DFT results

Crystal & Space group & Case & Method & Remark & Result \\
\hline
GaAl2As3 (110) & Cmc21 & 12.0 Å thick film & HSEsol & - & ionisation energy 5.8 eV \\
PH4I & P4/nmm & - & HSE06+D3 & - & volume per atom 15 Å3/atom \\
Sc5ZrP6 & C2/m & neutral Zr-on-Sc antisite (site 2 of 3), 36-atom cell & MN12-L & - & DOS within ~0.4 eV of E_F 0.212 states/eV per atom \\
SiO2 & P1 & Br-for-O substitution (Br_{O}) (site 3 of 8), 1/32 substitution & r2SCANh & - & calculated energy gap between occupied and unoccupied states 3.334 eV; total spin magnetic moment of the cell 1 μ_B; max. atomic spin moment m_s 0.297 μ_B \\
L10 NiPt & - & Cu-for-Ni substitution (Cu_{Ni}), 1/16 substitution & HSE06 & doubtful: the run may have ended in a false, metastable or unconverged electronic or spin state & DOS within ~0.4 eV of E_F 0.306 states/eV per atom; spin polarisation in the vicinity of the Fermi level -30.12 %; total spin magnetic moment of the cell 24.39 μ_B; max. atomic spin moment m_s 1.444 μ_B \\
TlCdZrF7 & Cmcm & neutral missing Tl atom (v_{Tl}), supercell size: 40 atoms, reference: pure elements & LDA & doubtful: it includes the strain energy of another functional's geometry & formation enthalpy 3.7 eV \\
Sb4SeTe5 & P2/m & sheet, 2 layers & rev-vdW-DF2 & - & CBM depth below vacuum 4.6 eV \\
ZrAuIn & P-62m & - & HSE06 & - & DOS within ~0.2 eV of E_F 0.320 states/eV per atom \\